Simulation summary

- monoclinic Cd2Co3MgO6 [Cm, #8]: PBE mean distance from Co to its 4 nearest neighbours 1.976 Å
- monoclinic CoNiSi2Ti2 [P2_1/m, #11]: PBE mean distance from Co to its 4 nearest neighbours 2.301 Å